First-principles data

Hg<sub>2</sub>ZnSTe<sub>2</sub> (Imm2, #44) by PBE+D3 (remark: doubtful: it includes the strain energy of another functional's geometry) → heat of formation -0.32 eV per atom